Calculated properties

| Formula | Case | Functional | Remark | Core-level Al 2p3/2 binding energy (from the vacuum level, calibrated to one measured line) [eV] |
|---|---|---|---|---|
| fluorinated α-Al2O3(0001), with 5.1 terminal F and 5.1 bridging F per nm² | surface Al atom (bonded to 5 O and F; 3.2 Å below the surface's top heavy atom; one of 14 alike) | r2SCAN ΔSCF on r2SCAN+rVV10 geometries | its lab check passed, but had no case like this; its calibration, in a metal, may not carry over | 82.60 |